Calculations on MnS2 (Fd-3m) with r²SCAN yield a states at the Fermi level of 0.022 per eV per atom.

Calculations on Sm3Si2O6Cl5 (C2/m) with r²SCAN yield a mean Bader basin volume (Sm) of 16.5 Å³, a mean Bader basin volume (Si) of 2.7 Å³, a mean Bader basin volume (O) of 16.4 Å³ and a mean Bader basin volume (Cl) of 33.1 Å³.

Calculations on CrIr (Pmma) with r²SCAN yield a nearest neighbours (Cr–Ir) of 2.62 Å.

With r²SCAN, we obtain for LiNd5S8 (I-4) an electron mass (in the ab plane) of 0.59 m_e and an electron mass (along c) of 0.82 m_e.

With r²SCAN, we obtain for HfAu4 (I4/m) a states at Fermi level with spin-orbit coupling of 0.21 per eV per atom.

With r²SCAN, we obtain for Ag2PtF8 (C2/m) a mean spins with what they induce (Ag) of 1 μB.

With r²SCAN, we obtain for Ti3IrN (Pm-3m) a permittivity at 633 nm (ε1) of 5.0 and a permittivity at 633 nm (ε2) of 20.

Calculations on Y2Rh3Si (R-3m) with r²SCAN yield a mean Bader basin volume (Y) of 14.4 Å³, a mean Bader basin volume (Rh) of 20.0 Å³ and a mean Bader basin volume (Si) of 14.5 Å³.

With r²SCAN, we obtain for the 119Sn Mössbauer resonance in KCu2SnF8 (P-1) an isomer shift against CaSnO3 or SnO2 (Sn) of -0.18 mm/s, a quadrupole splitting (Sn) of 0.34 mm/s, a field gradient Vzz (Sn) of -3.62 ×10²¹ V/m² and a field gradient's asymmetry (Sn) of 0.92.

Calculations on Hf2GeAs (R-3m) with r²SCAN yield a reflectance (450 nm) of 47 %, a reflectance (550 nm) of 45 %, a reflectance (633 nm) of 39 % and a reflectance (650 nm) of 38 %.

Calculations on Sc3MgIr2 (P4/mmm) with r²SCAN yield an electrons per atom (filled shells, Sc 3d) of 1.9, a band centre from the Fermi level (filled shells, Sc 3d) of -2.54 eV, an electrons per atom (filled shells, Ir 5d) of 8.1 and a band centre from the Fermi level (filled shells, Ir 5d) of -3.27 eV.

With r²SCAN + SOC, we obtain for CsSb2O4(PO4) (C2/m) a valence spin splitting of 0.00 meV, a valence spin splitting coefficient α of 0.00 eV Å, a conduction spin splitting of 0.00 meV and a conduction spin splitting coefficient α of 0.00 eV Å.